crystal	space group	case	functional	remark	result
WAlO4	C2/m	-	GLLB-SC	doubtful	me* 4.29 mₑ
Sr2OsBiO6	R-3	using the Ba2OsBiO6 cell parameters	DFT (PBEsol)	-	Voigt–Reuss–Hill shear modulus 41.72 GPa; E_VRH 110.2 GPa; elastic stiffness c11 178.2 GPa; elastic stiffness c12 84.77 GPa; elastic stiffness c13 62.71 GPa; elastic stiffness c33 151.2 GPa
Hf3TaSiGe	Ama2	-	optB86b-vdW	doubtful: it includes the strain energy of another functional's geometry	E − E(C2 ordering) -1.089 meV/atom
LiBa4Bi3O12	Im-3m	-	WC	-	computed smallest valence-to-conduction band gap at the same k-point 0.507 eV